DFT results

crystal & space group & system & theory & electron affinity [eV] \\
\hline
ordered Sn0.5Ge0.25Si0.25 & I-42d & (110) facet, 8.6 Å film with H-terminated surfaces & HISS & 3.2 \\
Sr2ZnPAs & - & (100) film, approximately 14 Å thick, indexed in the unit cell of the ordered structure & PBEsol & 2.6 \\